MS1 predicts that Pd2Si in Fm-3m has a density of states within about 0.2 eV of the Fermi level of 0.565 states/eV per atom, a mean Fermi velocity of 5.558 10⁵ m/s and an energy relative to the P-62m structure of 81.67 meV/atom.
HSE06 hybrid DFT predicts that Heusler ZrCu2In has a density of states within about 0.2 eV of the Fermi level of 0.268 states/eV per atom and a mean Fermi velocity of 8.569 10⁵ m/s.
r2SCAN+rVV10 predicts that PdMn8 in I4/mmm, tetragonal (lattice parameters set to PdNi8 values) (remark: doubtful: a missing or small moment may come from starting with too little spin, or none) has a density of states within about 0.2 eV of the Fermi level of 1.170 states/eV per atom.
SCAN gives LaNi2As2 in I4/mmm, tetragonal a density of states within about 0.2 eV of the Fermi level of 0.496 states/eV per atom.
r2SCAN meta-GGA predicts that SrTiNiAs2 in I-4m2 (remark: doubtful: the average over energy may be far from the value at the Fermi level itself, and can even change the other way) has a density of states within about 0.2 eV of the Fermi level of 0.181 states/eV per atom.
r2SCAN meta-GGA predicts that NbTaCo in Imma, orthorhombic (remark: doubtful: a missing or small moment may come from starting with too little spin, or none) has a density of states within about 0.2 eV of the Fermi level of 1.139 states/eV per atom.
GGA-PBEsol gives WIr3 in Pm-3m, cubic a density of states within about 0.2 eV of the Fermi level of 0.691 states/eV per atom, a mean Fermi velocity of 4.639 10⁵ m/s, a shear modulus (Hill average) of 232.8 GPa, a Young's modulus (Hill average) of 581.2 GPa, an elastic constant C11 of 632.7 GPa and an elastic constant C12 of 261.1 GPa.
HSE06 hybrid DFT gives V3Pd2 in I4/mmm, tetragonal a density of states within about 0.2 eV of the Fermi level of 0.610 states/eV per atom.
HSE06 hybrid DFT gives InZn in I41/amd, tetragonal a density of states within about 0.2 eV of the Fermi level of 0.340 states/eV per atom and a mean Fermi velocity of 15.85 10⁵ m/s.
r2SCAN meta-GGA gives LaMnFeSn2 in I-4m2 (remark: not the ground state) a density of states within about 0.2 eV of the Fermi level of 0.554 states/eV per atom, a spin polarisation near the Fermi level of -48.99 % and a largest spin moment on one atom of 3.992 μB.
GGA-PBEsol gives In2Ga2Sb3As in P3m1, trigonal (+1.5% biaxial strain parallel to (0001)) a density of states within about 0.2 eV of the Fermi level of 0.085 states/eV per atom, an energy relative to the unstrained cell of 4.088 meV/atom and a mean in-plane stress, positive in tension of 1.419 GPa.
r2SCAN meta-GGA predicts that Zr3Cd in Pm-3m, cubic has a density of states within about 0.2 eV of the Fermi level of 0.866 states/eV per atom, a mean Fermi velocity of 2.819 10⁵ m/s, a Drude plasma energy (mean over directions) of 3.371 eV and a resistivity times mean free path, ρλ (mean over directions) of 17.21 10⁻¹⁶ Ω m².
SCAN predicts that MoTi4C5 in I4/m, tetragonal has a density of states within about 0.2 eV of the Fermi level of 0.282 states/eV per atom.
GGA-PBEsol predicts that La2N in P-3m1, trigonal has a density of states within about 0.2 eV of the Fermi level of 0.820 states/eV per atom, a mean Fermi velocity of 3.527 10⁵ m/s, a shear modulus (Hill average) of 11.92 GPa, a Young's modulus (Hill average) of 32.77 GPa, an elastic constant C11 of 102.5 GPa and an elastic constant C12 of 38.92 GPa.
rSCAN gives RhPdZnAl in P4mm, tetragonal a density of states within about 0.2 eV of the Fermi level of 0.297 states/eV per atom and a mean Fermi velocity of 6.176 10⁵ m/s.
SCAN gives Pt2B in P63/mmc, hexagonal a density of states within about 0.2 eV of the Fermi level of 0.542 states/eV per atom.
vdW-DF2 predicts that B19 MoIr in Pmma, orthorhombic ((001) biaxial strain, ε∥ = +2%, ε⊥ = 0) has a density of states within about 0.2 eV of the Fermi level of 0.822 states/eV per atom, a mean Fermi velocity of 4.999 10⁵ m/s, an energy relative to the unstrained cell of 23.17 meV/atom and a mean in-plane stress, positive in tension of 11.14 GPa.
HISS predicts that SnCd4Se2Te3 in R3m, rhombohedral has a density of states within about 0.2 eV of the Fermi level of 0.115 states/eV per atom.
GGA-PBEsol predicts that CaTi2Au3 in P4/mmm, tetragonal has a density of states within about 0.2 eV of the Fermi level of 1.060 states/eV per atom, a spin polarisation near the Fermi level of 15.38 % and a largest spin moment on one atom of 0.525 μB.
GGA-PBEsol predicts that SrLa2AlN in P4/mmm, tetragonal has a density of states within about 0.2 eV of the Fermi level of 0.662 states/eV per atom, a shear modulus (Hill average) of 39.33 GPa, a Young's modulus (Hill average) of 97.24 GPa, an elastic constant C11 of 126.8 GPa, an elastic constant C12 of 41.91 GPa and an elastic constant C13 of 28.12 GPa.
r2SCAN meta-GGA gives Ni5PTe2 in I4/mmm, tetragonal (lattice parameters set to Ni5AsTe2 values) a density of states within about 0.2 eV of the Fermi level of 0.639 states/eV per atom.
GGA-PBEsol predicts that Ba2SrCaCd in P4/mmm, tetragonal has a density of states within about 0.2 eV of the Fermi level of 1.411 states/eV per atom, a shear modulus (Hill average) of 6.10 GPa, a Young's modulus (Hill average) of 16.08 GPa, an elastic constant C11 of 28.14 GPa, an elastic constant C12 of 7.15 GPa and an elastic constant C13 of 7.80 GPa.
vdW-DF-cx gives Ti3Sn in Pm-3m, cubic (uniaxially strained by +0.5% along [111]) a density of states within about 0.2 eV of the Fermi level of 1.474 states/eV per atom, an energy relative to the unstrained cell of 0.223 meV/atom and a uniaxial stress, positive in tension of 1.092 GPa.
GAM gives scandium monogermanide in Cmcm, orthorhombic a density of states within about 0.2 eV of the Fermi level of 0.494 states/eV per atom and a mean Fermi velocity of 4.997 10⁵ m/s.